optB88-vdW//rev-vdW-DF2 predicts that the reaction Rh(C2H4)2(acac)* → Rh(C2H4)2* + acac* on Rh(111) precovered with 10.2 Si per nm² (1.57 nm² cell, acac: acetylacetonate) (remark: the same calculation in rev-vdW-DF2 missed its lab check on clean surfaces' barriers; the saddle has no imaginary mode on a rigid slab; the surface itself rearranges; the clean surface's value is doubtful) has an energy of the transition state less that on the clean surface, both relative to the gas of -1.70 eV.